Computed values

| crystal | space group | method | energy of formation [eV/atom] |
|---|---|---|---|
| rubidium mercury nickel chloride Rb2HgNiCl6 | I4/mmm | HSE | -1.40 |